- La2HgPbSi2 (Imm2): GGA-PBEsol volume 25.2 Å³ per atom
- IrCo2Pt (C2/m): GGA-PBEsol formation energy 0.04 eV per atom